Simulation summary

Q: What does r2SCAN+rVV10+SOC give for Al substituting for Ge in Ni2ZrGe2 [I4/mmm] (1 in 10)?
A: The density of states within about 0.4 eV of the Fermi energy is 0.654 states/eV per atom.

Task: estimate the r²SCAN result for the (001) surface of Pd2In [Pnma] (4.1 Å film).
Answer: electron work function 4.47 eV